Task: estimate the HSE06 result for Ca8Ga8O19 (Cm).
Answer: theoretical band gap 4.10 eV

Task: estimate the r2SCAN result for ordered Mg₀.₅Cd₀.₅Ag₃ (Pmm2, orthorhombic).
Answer: energy above competing phases 3 meV/atom